Calculations on CsCrTe2 [R3m, #160] with DD-r²SCANH yield a calculated bandgap energy of 1.08 eV.
Calculations on Bi6Se5 [C2/m, #12] with HSE06 yield a calculated bandgap energy of 0.00 eV.
Calculations on Ti3Co7 [C2/m, #12] with vdW-DF-cx yield a density of states within about 0.2 eV of the Fermi energy of 1.137 states/eV per atom.
With r2SCAN, we obtain for Ba2HfTaO6 [P4/mmm, #123] a lowest Γ-point phonon frequency excluding acoustic modes (imaginary reported as negative) of 91.38 1/cm.
With HSE06, we obtain for SbGa3N2As2 [Cm, #8] (external pressure of 3 GPa) a calculated bandgap energy of 0.00 eV.
Calculations on NaScSn2O6 [R3, #146] with TASK yield a calculated bandgap energy of 3.79 eV.
With HSE06+D3(BJ), we obtain for YHI2 [P6_3/mmc, #194] a calculated bandgap energy of 3.59 eV.
With PBEsol, we obtain for Mg2Ge3 [C2/m, #12] a calculated bandgap energy of 0.00 eV.
With PET-OMAD-S (machine-learned potential), we obtain for ZrSc2Pt3In3 [Amm2, #38] an E_f of -0.90 eV/atom.
Calculations on CrRh4 [I4/m, #87] with r2SCAN yield a cell length a of 5.994 Å, a c of 3.811 Å, a D_calc of 11.24 g/cm³, an average nearest-neighbor distance of 2.672 Å, a shortest Cr–neighbor distance in the first coordination shell of 2.672 Å and a distance from Cr to its farthest first-shell neighbor of 2.689 Å.
Calculations on TaMoCo5Pt [P4/mmm, #123] with r2SCAN yield a density of states within about 0.2 eV of the Fermi energy of 0.393 states/eV per atom, a degree of spin polarisation around E_F of -33.56 % and a highest spin magnetic moment among all atomic sites of 0.630 μ_B.
Calculations on MgTiFe4 [F-43m, #216] with LDA yield a bulk modulus of 194 GPa.
With HSE06+BSE, we obtain for C2H18CdN2O12S2 [P-1] a binding energy E_bind of the lowest momentum-direct exciton of 1.446 eV, an energy of the first bright exciton of 5.577 eV and a 589 nm refractive index with excitonic contributions included of 1.611.
Calculations on Hf2MnCo3 [R-3m, #166] with HSE06 yield a calculated bandgap energy of 0.00 eV.
With r2SCAN, we obtain for W2CrMn3 [R-3m, #166] (remark: doubtful) an E_f of 0.14 eV/atom.
With r2SCAN, we obtain for Cr3NbHf2N6 [P3m1, #156] (external pressure of 10 GPa) a density of states within about 0.4 eV of the Fermi energy of 0.229 states/eV per atom, a degree of spin polarisation around E_F of -23.82 % and a highest spin magnetic moment among all atomic sites of 2.452 μ_B.
Calculations on Ni2SnCuIn2 [P-6m2] with r²SCAN+rVV10 yield an E_f of 0.41 eV/atom.
With LDA, we obtain for Ni2CoGe [F-43m, #216] a density of states within about 0.2 eV of the Fermi energy of 1.124 states/eV per atom and a ⟨v_F⟩ of 1.940 10⁵ m/s.
With evGW0@PBEsol, we obtain for CdGeBr4 [C2/m] a calculated E_g (direct) of 4.083 eV.
Calculations on CsTaF6 [R-3] (on the lattice of TlTaF6) with DD-r²SCANH yield a calculated bandgap energy of 12.63 eV.
With r²SCAN+rVV10, we obtain for NbCu7 [Fm-3m, #225] (lattice fixed to that of CrCu7) a density of states within about 0.2 eV of the Fermi energy of 0.918 states/eV per atom.
Calculations on YAlCl6 [C2] (+2% biaxial strain in the (001) plane, other dimensions held) with r²SCAN+rVV10 yield a calculated E_g (direct) of 5.047 eV.
With MACE-MPA-0 (machine-learned potential), we obtain for Fe6PtNi [Fm-3m, #225] a Hill shear modulus of 41.58 GPa, an E_VRH of 114.8 GPa, a stiffness matrix element C11 of 174.3 GPa, a stiffness matrix element C12 of 153.4 GPa, a stiffness matrix element C44 of 94.29 GPa and a Poisson's ratio (Voigt–Reuss–Hill average) of 0.381.
With HSE06, we obtain for Y3RuPb3Ge2 [P-62m, #189] an E_f of -0.53 eV/atom.